First-principles data

When AlSb2Y6 [P-62m] is calculated with DFT-PBEsol, the electronic density of states near the Fermi level (within about 0.2 eV) is 1.698 states/eV per atom, the shear modulus (VRH average) is 29.77 GPa, the Hill-averaged Young's modulus is 76.92 GPa, the elastic constant C11 is 104.6 GPa, the elastic constant C12 is 50.81 GPa and the elastic constant C13 is 45.47 GPa. We ran DFT-PBEsol on the Co6FeGa5(010) surface [Cmmm] (12.1 Å thick) and found that its electronic density of states near the Fermi level (within about 0.2 eV) is 0.534 states/eV per atom, its degree of spin polarisation around EF is -12.01 % and its largest local magnetic moment (spin contribution) is 2.661 μ_B. When IrNb8 [I4/mmm] is calculated with DFT-PBEsol, the electronic density of states near the Fermi level (within about 0.2 eV) is 0.779 states/eV per atom, the shear modulus (VRH average) is 65.07 GPa, the Hill-averaged Young's modulus is 176.6 GPa, the elastic constant C11 is 322.7 GPa, the elastic constant C12 is 148.2 GPa and the elastic constant C13 is 152.7 GPa. When a (100) film of Au4Cu5Zn (about 13 Å thick (on the ordered crystal's own axes), with Hg for the outermost Au) is calculated with r2SCAN-L (remark: doubtful), the electronic density of states near the Fermi level (within about 0.2 eV) is 0.259 states/eV per atom. When the Mo2N4NbTi(11-20) surface [P-6m2] (4.3 Å thick) is calculated with vdW-DF-cx, the electronic density of states near the Fermi level (within about 0.2 eV) is 0.735 states/eV per atom. When the Ag3BiTe4(010) surface [Pmn21] (15.5 Å thick) is calculated with optB86b-vdW, the electronic density of states near the Fermi level (within about 0.2 eV) is 0.545 states/eV per atom. We ran HISS on the Al2Co3Si(110) surface [P4/mmm] (3.9 Å thick) and found that its electronic density of states near the Fermi level (within about 0.2 eV) is 0.191 states/eV per atom and its largest local magnetic moment (spin contribution) is 1.788 μ_B. We ran DFT (LDA) on Ge2IrPd [Pmn21] and found that its electronic density of states near the Fermi level (within about 0.2 eV) is 0.192 states/eV per atom. We ran DFT (r2SCAN) on the RhTa2Zr2(110) surface [I4/mmm] (4.7 Å thick) and found that its electronic density of states near the Fermi level (within about 0.2 eV) is 1.239 states/eV per atom. We ran hybrid DFT (HSE06) on the Cr2N5Zr3(100) surface [C2/m] (13.1 Å thick) and found that its electronic density of states near the Fermi level (within about 0.2 eV) is 0.119 states/eV per atom, its degree of spin polarisation around EF is -72.94 % and its largest local magnetic moment (spin contribution) is 2.978 μ_B. When the InLa2Zn(110) surface [P4/mmm] (13.3 Å thick) is calculated with vdW-DF2, the electronic density of states near the Fermi level (within about 0.2 eV) is 1.137 states/eV per atom. When the Cu5Ni(11-20) surface [P-3m1] (7.5 Å thick) is calculated with DFT-PBEsol, the electronic density of states near the Fermi level (within about 0.2 eV) is 0.507 states/eV per atom, the degree of spin polarisation around EF is -20.12 % and the largest local magnetic moment (spin contribution) is 0.433 μ_B.